Simulation summary

Formula	Symmetry	Method	Result
BiSbS3	Pnma	r2SCAN+rVV10	hole density of states mass 2.9 m_e; effective density of valence states at 300 K 1.2e+20 per cm³; distance to the next valence band 0.00 eV
MnSb2Se4	C2/m	r2SCAN+rVV10	hole density of states mass 2.2 m_e; effective density of valence states at 300 K 8.1e+19 per cm³; distance to the next valence band of its spin 0.10 eV
AuAsO4	Cc	r2SCAN+rVV10	hole density of states mass 8.5 m_e; effective density of valence states at 300 K 6.3e+20 per cm³; distance to the next valence band 0.09 eV
RuSe2	P21/m	r2SCAN+rVV10	hole density of states mass 1.7 m_e; effective density of valence states at 300 K 5.4e+19 per cm³; distance to the next valence band 0.70 eV
CdSn2S2Br2	C2/m	r2SCAN+rVV10	hole density of states mass 3.9 m_e; effective density of valence states at 300 K 1.9e+20 per cm³; distance to the next valence band 0.44 eV
SrBiBSe4	C2/m	r2SCAN+rVV10	hole density of states mass 0.78 m_e; effective density of valence states at 300 K 1.7e+19 per cm³; distance to the next valence band 0.54 eV
Cd5GeCl12	C2/m	r2SCAN+rVV10	hole density of states mass 8.4 m_e; effective density of valence states at 300 K 6.1e+20 per cm³; distance to the next valence band 1.04 eV
FeF4	P21/c	r2SCAN+U+rVV10	hole density of states mass 11 m_e; effective density of valence states at 300 K 8.6e+20 per cm³; distance to the next valence band of its spin 0.00 eV
HfTiN2Br2	Pmm2	r2SCAN+rVV10	hole density of states mass 1.3 m_e; effective density of valence states at 300 K 3.5e+19 per cm³; distance to the next valence band 0.38 eV
ZrGeTeSe3	Cmc21	r2SCAN+rVV10	hole density of states mass 0.69 m_e; effective density of valence states at 300 K 1.4e+19 per cm³; distance to the next valence band 0.06 eV
HgNbI6	C2/m	r2SCAN+rVV10	hole density of states mass 5.0 m_e; effective density of valence states at 300 K 2.8e+20 per cm³; distance to the next valence band of its spin 0.03 eV
NaSbF4	P21/c	r2SCAN+rVV10	hole density of states mass 3.7 m_e; effective density of valence states at 300 K 1.8e+20 per cm³; distance to the next valence band 0.00 eV
AuAlTe2	Pccm	r2SCAN+rVV10	hole density of states mass 0.58 m_e; effective density of valence states at 300 K 1.1e+19 per cm³; distance to the next valence band 0.32 eV
C10H7Cu3I2N2S	C2/m	r2SCAN+rVV10	hole density of states mass 4.1 m_e; effective density of valence states at 300 K 2.1e+20 per cm³; distance to the next valence band 0.14 eV
Zn(O2)Cl2	P-1	r2SCAN+rVV10	hole density of states mass 19 m_e; effective density of valence states at 300 K 2e+21 per cm³; distance to the next valence band of its spin 0.01 eV
Zn2I3Br	Pmm2	r2SCAN+rVV10	hole density of states mass 4.6 m_e; effective density of valence states at 300 K 2.5e+20 per cm³; distance to the next valence band 0.08 eV